Calculated properties

With r2SCAN ΔSCF on r2SCAN+rVV10 geometries, we obtain for a surface Ru atom (bonded to 12 Ru; 3.2 Å below the surface's top heavy atom; one of 16 alike) of Ru(0001) slab with an ordered (2×2) overlayer of O adatoms in threefold hcp positions (¼ monolayer) an EB(Ru 3d5/2) (EF = 0, calibrated to one experimental line) of 280.20 eV, a Ru 3d5/2 binding energy shift relative to the substrate peak of 0.20 eV, an initial-state contribution to the substrate-referenced ruthenium 3d5/2 binding-energy shift of 0.21 eV and a final-state relaxation term in BE(Ru 3d5/2) − BE(substrate Ru 3d5/2) of -0.01 eV.
With RPBE ΔSCF on r2SCAN+rVV10 geometries, we obtain for a surface Ru atom (bonded to 6 Al and 4 Ru, and to C and Al of the adsorbate; 0.2 Å above the adsorbate-free surface's top heavy atom) beside reacted AlMe2Cl (split into C2H6Al (on Ru) and Cl (on Al and Ru)) on bare RuAl(110) (coverage 1.00 per nm²) (remark: its lab check passed, but had no case like this; its calibration, in a metal, may not carry over; other products may be lower) an EB(Ru 3d5/2) (EF = 0, calibrated to one experimental line) of 278.93 eV.